Calculated properties

FeC4N6 in P42/mnm | r2SCAN | polycrystalline shear modulus in the Voigt-Reuss-Hill approximation 15.47 GPa | E_Hill 42.90 GPa | stiffness matrix element C11 48.41 GPa | stiffness matrix element C12 46.47 GPa | stiffness matrix element C13 86.07 GPa
La-Au compound LaAu5 in No. 191 | PET-OMat-S (machine-learned potential) | polycrystalline shear modulus in the Voigt-Reuss-Hill approximation 20.24 GPa | E_Hill 57.06 GPa | stiffness matrix element C11 144.7 GPa | stiffness matrix element C12 96.00 GPa | stiffness matrix element C13 80.73 GPa | stiffness matrix element C33 145.9 GPa